DFT results

When GeSeS (P2/m) (lattice fixed to that of SiSeS) is calculated with DFT (LDA), the computed band gap E_g is 0.0 eV.